Computed values

When the palladium platinum bismuth oxide PdPtBi2O8 (P2/m) (-0.5% isotropic strain within the (100) plane) is calculated with r2SCAN, the calculated energy band gap is 0.00 eV.
We ran HSE06+D3(BJ) on C8H18N4O6 (P21/c) (at 1 GPa) and found that its calculated energy band gap is 5.17 eV.